ordered Mg0.75Cd0.25O (310) surface in Pm-3m | r2SCAN meta-GGA | surface energy 1.07 J/m²
Gd2O5Zr in Pnma | r2SCAN meta-GGA | bulk modulus 125 GPa